formula & system & functional & remark & result \\
\hline
amorphous 1:2:1 indium-gallium-zinc oxide & Ga atom (bonded to 4 O at 1.85 to 1.91 Å), pristine, quenched model 3 & LAK on r2SCAN geometries & such values missed their lab check; a learned potential made the glass & ⁷¹Ga NMR quadrupolar coupling parameter C_Q 18.9 MHz \\
low-density amorphous InGaZnO4 (5.53 g/cm³) & Ga atom (bonded to 5 O at 1.86 to 2.23 Å), pristine, quenched model 2 & DFT-r2SCAN & such values missed their lab check; a learned potential made the glass; the sign means little, as η is near 1 & ⁷¹Ga NMR quadrupolar coupling parameter C_Q -14.5 MHz; η (EFG) 0.99 \\
amorphous 2:1:1 indium-gallium-zinc oxide & Ga atom (bonded to 4 O; 3.13 Å from the defect) at interstitial H (charge +1; as a hydroxyl; nearest metals In at 2.6 Å, In at 2.8 Å, Ga at 2.8 Å, In at 2.9 Å and Ga at 3.1 Å) & LAK on r2SCAN geometries & such values missed their lab check; a learned potential made the glass & ⁷¹Ga NMR quadrupolar coupling parameter C_Q 18.4 MHz \\
amorphous 1:3:2 indium-gallium-zinc oxide & Ga atom (bonded to 5 O; to 4 O without the defect; 3.29 Å from the defect) at an O vacancy (charge +2; the missing O was bonded to 1 In, 1 Ga and 1 Zn; nearest metals In at 2.4 Å, Zn at 2.4 Å, Ga at 3.2 Å, Ga at 3.3 Å and In at 3.4 Å) & LAK on r2SCAN geometries & such values missed their lab check; a learned potential made the glass; includes a lasting rearrangement of the glass & ⁷¹Ga NMR quadrupolar coupling parameter C_Q 12.6 MHz \\
amorphous form of Ga2O3 & Ga atom (bonded to 5 O; to 4 O without the defect; 3.70 Å from the defect) at an O vacancy holding one H (charge -1; as H on metal; the missing O was bonded to 3 Ga; nearest metals Ga at 1.3 Å, Ga at 1.8 Å, Ga at 2.5 Å, Ga at 3.0 Å and Ga at 3.1 Å) & HSE06 on r2SCAN geometries & such values missed their lab check; a learned potential made the glass; metals trap two of the electrons, and in HSE06 such forms are almost never as stable as charge +1; the sign means little, as η is near 1 & ⁷¹Ga NMR quadrupolar coupling parameter C_Q -11.8 MHz \\
amorphous 1:4:1 indium-gallium-zinc oxide & Ga atom (neighbours O at 1.93, 1.97, 1.98, 2.02 and 2.34 Å; H at 1.62 Å; nearest metal Ga at 2.83 Å; 1.62 Å from the defect) at interstitial H (charge -1; as H on metal; nearest metals Ga at 1.6 Å, Ga at 2.2 Å, Ga at 3.2 Å, Ga at 3.3 Å and In at 3.4 Å) & LAK on r2SCAN geometries & such values missed their lab check; a learned potential made the glass; usually not the lowest form at this charge; includes a lasting rearrangement of the glass; the sign means little, as η is near 1 & ⁷¹Ga NMR quadrupolar coupling parameter C_Q 23.8 MHz; η (EFG) 0.93 \\
amorphous 4:2:3 indium-gallium-zinc oxide & Ga atom (bonded to 5 O; 3.92 Å from the defect) at an O vacancy holding two H (charge +2; as one H on metal and a hydroxyl; the missing O was bonded to 4 In; nearest metals In at 2.1 Å, In at 2.3 Å, In at 2.6 Å, In at 2.6 Å and In at 3.3 Å) & LAK on r2SCAN geometries & such values missed their lab check; a learned potential made the glass & ⁷¹Ga NMR quadrupolar coupling parameter C_Q -13.1 MHz \\
amorphous In-Ga-Zn oxide (In:Ga:Zn = 1:1:2) & Ga atom (bonded to 4 O; 2.62 Å from the defect) at interstitial H (charge -1; as a hydroxyl; nearest metals Ga at 2.3 Å, Zn at 2.4 Å, Zn at 2.5 Å, Ga at 2.6 Å and In at 2.8 Å) & DFT-r2SCAN & such values missed their lab check; a learned potential made the glass; metals trap two of the electrons, and in HSE06 such forms are almost never as stable as charge +1; includes a lasting rearrangement of the glass; the sign means little, as η is near 1 & ⁷¹Ga NMR quadrupolar coupling parameter C_Q 11.7 MHz; η (EFG) 0.91 \\
amorphous 3:1:1 indium-gallium-zinc oxide & Ga atom (bonded to 4 O; 3.21 Å from the defect) at an O vacancy (charge 0; the missing O was bonded to 2 In and 1 Zn; nearest metals In at 1.3 Å, In at 2.2 Å, Zn at 2.8 Å, Ga at 3.2 Å and In at 3.5 Å) & LAK on r2SCAN geometries & such values missed their lab check; a learned potential made the glass; includes a lasting rearrangement of the glass & ⁷¹Ga NMR quadrupolar coupling parameter C_Q -15.3 MHz \\
amorphous In-Ga-O with In:Ga = 1:2 & Ga atom (bonded to 4 O; 3.91 Å from the defect) at interstitial H (charge -1; as H on metal; nearest metals In at 1.9 Å, In at 1.9 Å, Ga at 2.7 Å, Ga at 2.8 Å and Ga at 3.3 Å) & DFT-r2SCAN & such values missed their lab check; a learned potential made the glass; usually not the lowest form at this charge & ⁷¹Ga NMR quadrupolar coupling parameter C_Q 13.5 MHz; η (EFG) 0.43 \\
amorphous 2:3:1 indium-gallium-zinc oxide & Ga atom (neighbours O at 1.80, 1.83 and 1.86 Å; H at 1.65 Å; nearest metal Ga at 2.89 Å; 1.61 Å from the defect) at an O vacancy holding one H (charge -1; as H on metal; the missing O was bonded to 1 In and 2 Ga; nearest metals Ga at 1.6 Å, Ga at 2.2 Å, In at 2.5 Å, Ga at 2.7 Å and Ga at 3.5 Å) & DFT-r2SCAN & such values missed their lab check; a learned potential made the glass; it may ionize in a larger cell; metals trap two of the electrons, and in HSE06 such forms are almost never as stable as charge +1 & ⁷¹Ga NMR quadrupolar coupling parameter C_Q 14.3 MHz; η (EFG) 0.44 \\
amorphous 2:1:2 indium-gallium-zinc oxide & Ga atom (bonded to 4 O at 1.83 to 1.92 Å), pristine, quenched model 4 & r2SCAN with semicore states & such values missed their lab check; a learned potential made the glass & ⁷¹Ga NMR quadrupolar coupling parameter C_Q 13.7 MHz \\
amorphous In-Ga oxide (In:Ga = 1:5) & Ga atom (bonded to 5 O; 3.20 Å from the defect) at interstitial H (charge -1; as a hydroxyl; nearest metals Ga at 2.3 Å, Ga at 2.4 Å, In at 2.6 Å, Ga at 2.8 Å and Ga at 3.0 Å) & HSE06 on r2SCAN geometries & such values missed their lab check; a learned potential made the glass; metals trap two of the electrons, and in HSE06 such forms are almost never as stable as charge +1 & ⁷¹Ga NMR quadrupolar coupling parameter C_Q -16.7 MHz \\
amorphous In-Ga-O with In:Ga = 1:1 & Ga atom (bonded to 4 O; 3.04 Å from the defect) at an O vacancy (charge 0; the missing O was bonded to 2 In and 1 Ga; nearest metals In at 1.8 Å, In at 2.3 Å, Ga at 3.0 Å, Ga at 3.1 Å and Ga at 3.3 Å) & HSE06 on r2SCAN geometries & such values missed their lab check; a learned potential made the glass; the sign means little, as η is near 1 & ⁷¹Ga NMR quadrupolar coupling parameter C_Q -13.0 MHz \\
amorphous In-Ga oxide (In:Ga = 3:1) & Ga atom (bonded to 4 O; 3.91 Å from the defect) at an O vacancy holding one H (charge +1; as H on metal; the missing O was bonded to 1 In and 2 Ga; nearest metals Ga at 2.1 Å, In at 2.3 Å, Ga at 2.7 Å, Ga at 3.3 Å and In at 3.5 Å) & HSE06 on r2SCAN geometries & such values missed their lab check; a learned potential made the glass & ⁷¹Ga NMR quadrupolar coupling parameter C_Q 33.3 MHz \\
amorphous Ga-Zn-O with Ga:Zn = 5:1 & Ga atom (bonded to 4 O at 1.84 to 1.93 Å), pristine, quenched model 1 & HSE06 on r2SCAN geometries & such values missed their lab check; a learned potential made the glass & ⁷¹Ga NMR quadrupolar coupling parameter C_Q 13.7 MHz \\